formula; space group; system; functional; result
Pd5SbP; P4/mmm; (112) surface; RPBE; "RPBE-calculated carbon adsorption energy ΔE_C* 3.51 eV; CH3 adsorption energy using the revised PBE functional of Hammer, Hansen and Nørskov 1.10 eV; ΔE_C* − ΔE_CH3* from RPBE 2.40 eV"
Pt6Bi2P; I4/mmm; (001) surface; RPBE; "RPBE-calculated carbon adsorption energy ΔE_C* 3.54 eV; CH3 adsorption energy using the revised PBE functional of Hammer, Hansen and Nørskov 1.12 eV; ΔE_C* − ΔE_CH3* from RPBE 2.42 eV"
(10-12) AcCuPb surface; P63/mmc, #194; -; RPBE; RPBE-calculated carbon adsorption energy ΔE_C* 2.62 eV
(001) SmNiSb2 surface; P4/nmm, #129; -; RPBE; "RPBE-calculated carbon adsorption energy ΔE_C* 3.79 eV; CH3 adsorption energy using the revised PBE functional of Hammer, Hansen and Nørskov 0.86 eV; ΔE_C* − ΔE_CH3* from RPBE 2.93 eV"